Computed values

When Si3NbHf2N6 in P3m1 is calculated with HSE (remark: doubtful: it includes the strain energy of another functional's geometry), the energy of formation is -0.72 eV per atom.